DFT-r2SCAN predicts that cubic PbTiO$_3$ in No. 221 (relaxed from Pmmm) has an energy difference ΔE with respect to the P4mm phase of 21.38 meV atom⁻¹.